* YScGa₄N₆ (yttrium scandium gallium nitride) (Cm, #8), -2.4% equibiaxial strain in (001): rev-vdW-DF2 electron effective mass m* 0.42 m₀
* KLaSTe (R3m): LAK E_form -1.95 eV per atom
* Pb5SSe4 (Immm): r2SCAN meta-GGA atomic volume 28.9 Å^3/atom
* SrEu₃O₄ (strontium europium oxide) (Pm3̄m, #221): HSE06 hybrid DFT net magnetic moment μ 2.62 μB per atom
* TaNb2TiCo8 (P3m1), +1.5% uniaxial strain along [0001]: GGA-PBE mean transverse strain ε_trans -0.408 %
* stannite Cu₂GeS₄Zn (I4̄2m, #121), lattice parameters set to Cu₂ZnSnS₄ values: HSEsol theoretical smallest direct gap 1.306 eV; vs lab value: unstrained Cu2GeS4Zn (stannite, I-42m): band gap 2.25 eV (300 K, direct)
* NbMoN₂ (niobium molybdenum nitride) (P3̄m1, #164), P = 10 GPa: DFT-LDA atomic volume 9.8 Å^3/atom
* MgHgSe₂ (magnesium mercury selenide) (R3m, #160), (101̄0)-plane biaxial strain: +2%, cell clamped out of plane: PET-OMat-S (machine-learned potential) energy relative to the unstrained structure 6.708 meV atom⁻¹, avg. in-plane stress (+ = tension) 1.784 GPa
* Cr-Mn-Ir compound Cr₃Mn₃Ir₂ (P6̄m2, #187): r2SCAN+rVV10 DOS near EF (about ±0.2 eV) 1.196 states/eV per atom
* ZrS₂ (zirconium sulfide), free-standing 2D crystal, lattice parameters set to TiS₂ values: MS2 electron affinity χ 5.63 eV
* CdH₂O₂ (P3m1, #156): SevenNet-0+D3(BJ) (machine-learned potential) E_form -0.94 eV per atom; vs lab value: CdH2O2 (phase not stated): formation enthalpy -133.26 kcal/mol (298 K, active form)
* AlSi₃ (aluminum silicide) (P6̄m2, #187): rSCAN DOS near EF (about ±0.2 eV) 0.361 states/eV per atom